We ran RPBE//r²SCAN+rVV10 on the reaction C2H5S* → C2H4 + S* + H* at a full inhibitor layer of ethanethiol (bound by EtSH → C2H5S* + ½ H2; 5.0 per nm²) on TiN (100), bare (1.78 nm² supercell) (remark: r2SCAN+rVV10 missed its lab check on layers' densities and losses) and found that its activation barrier is 2.77 eV, its reaction energy to the adsorbed products is 2.44 eV, its energy of reaction to the separated products is 1.32 eV and its energy required to desorb the gaseous product is -1.12 eV. When H2 adsorbed on a full inhibitor layer of methanethiol (bound by MeSH → CH3S* + ½ H2; 6.3 per nm²) on Ru(0001) (clean surface) (1.57 nm² supercell) is calculated with rev-vdW-DF2//r²SCAN+rVV10 (remark: r2SCAN+rVV10 missed its lab check on layers' densities and losses), the adsorption energy of the intact molecule, negative when bound is -0.02 eV. When the reaction [C6H5N]H* + Hf(OiPr)4 → [C6H5N]Hf(OiPr)3* + iPrOH (Hf(OiPr)4 = tetraisopropoxohafnium) at a full inhibitor layer of aniline (bound by aniline → C6H6N* + ½ H2; 2.7 per nm²) on W(110) (clean surface) (1.48 nm² surface unit cell, gas-phase pressure of 10 Pa) is calculated with transition-state theory on rev-vdW-DF2//r²SCAN+rVV10 (remark: not checked against measurements; an unconfirmed saddle; with estimated vibrations), the Ea(from adsorbed state, 250 °C) in the Arrhenius rate law is 0.91 eV, the decadic logarithm of the rate coefficient in s⁻¹ for reaction out of the adsorbed state at 250 °C is 1.6, the log10 kr (reverse reaction, kr in s⁻¹) at 250 °C is 6.9 and the log10 of the reaction probability at 250 °C is -8.1. When the reaction Ru(EtCp)2 → Ru(EtCp)* + EtCp* (Ru(EtCp)2 = bis(ethylcyclopentadienyl)ruthenium) at a full inhibitor layer of imidazole (bound by imidazole → C3H3N2* + ½ H2; 6.1 per nm²) on bare Cu(111) (1.48 nm² cell, gas at 10 Pa) is calculated with transition-state theory on r²SCAN+rVV10 (remark: not checked against measurements; a surface atom is drawn up, over an unknown barrier; from a constrained structure, not a true saddle; with estimated vibrations), the Ea(from adsorbed state, 250 °C) in the Arrhenius rate law is 4.65 eV, the log10 of the pre-exponential factor for the reaction from the adsorbed state in s⁻¹ at 250 °C is 13.9, the decadic logarithm of the rate coefficient in s⁻¹ for reaction out of the adsorbed state at 250 °C is -30.9 and the log10 of the reaction probability at 250 °C is -43.7. When H2O adsorbed on a full inhibitor layer of aniline (bound by aniline + OH* → C6H6N* + H2O; 3.8 per nm²) on amorphous-like RuO₂ layer on Ru(0001) with 3.8 surface OH per nm² (modelling Ru's native oxide) (1.57 nm² supercell) is calculated with optB88-vdW//r²SCAN+rVV10 (remark: r2SCAN+rVV10 missed its lab check on layers' densities and losses; its electronic state is in doubt; one patch of a glass that a learned potential made), the adsorption energy of the intact molecule, negative when bound is -1.08 eV. We ran r²SCAN+rVV10 on the reaction N-H* + Y(MeCp)3 → N-Y(MeCp)2* + MeCpH (Y(MeCp)3 = tris(methylcyclopentadienyl)yttrium) on amorphous Si₃N₄ with 4.3×10¹⁴ cm⁻² NH₂ and 4.3×10¹⁴ cm⁻² NH (1.16 nm² supercell) (remark: one patch of a glass that a learned potential made; the reference surface relaxed to a lower form; the slab has a lower form) and found that its Bader charge of the reacting H atom at the transition state is 0.28 e and its Bader charge of the reacting Y atom at the transition state is 2.00 e. When the reaction [C4H9O3P]H* + MoCl5 → [C4H9O3P]MoCl4* + HCl at a full inhibitor layer of butylphosphonic acid (bound by BuPO3H2 + OH* → PC4H10O3* + H2O; 3.4 per nm²), less one molecule per cell, on amorphous MoO3 with 4.1 OH per nm² (a model of molybdenum's native oxide) (1.46 nm² cell) is calculated with r²SCAN+rVV10 (remark: not checked against measurements; a chelated product may be lower; one patch of a glass that a learned potential made; the reference layer relaxed to a lower form), the reaction energy including product desorption, relative to the separated reactants is 0.39 eV. We ran transition-state theory on r²SCAN+rVV10 on the reaction Cl* + Hf(NEtMe)4 → NEtMe* + HfCl(NEtMe)3 (Hf(NEtMe)4 = tetrakis(ethylmethylamido)hafnium) on alpha-cristobalite SiO₂(101) with a surface Cl concentration of 4.9 atoms nm⁻² (1.63 nm² surface unit cell, gas-phase pressure of 10 Pa) (remark: this method missed its lab check on sticking probabilities; a lower path may exist) and found that its Ea(from adsorbed state, 250 °C) in the Arrhenius rate law is 0.93 eV, its log10 of the pre-exponential factor for the reaction from the adsorbed state in s⁻¹ at 250 °C is 10.9, its decadic logarithm of the rate coefficient in s⁻¹ for reaction out of the adsorbed state at 250 °C is 2.0, its log10 kr (reverse reaction, kr in s⁻¹) at 250 °C is 7.6 and its log10 of the reaction probability at 250 °C is -11.6.